## strontium cyanamide (SrCN₂) (space group I4/mcm, no. 140)
HSEsol results
theoretical least direct gap: 4.37 eV
theoretical band gap with spin-orbit coupling: 4.19 eV
density: 3.92 g/cm³
energy above competing phases: 36 meV/atom

## Ca2MnSnO6 (space group P21/c), (010) surface, on: anion
r2SCAN+U results
adsorption energy of H on an anion: -2.11 eV